First-principles data

Ba3WO6 in Fm-3m, at 10 GPa by hybrid DFT (HSE06) => volume 16.0 Å³/atom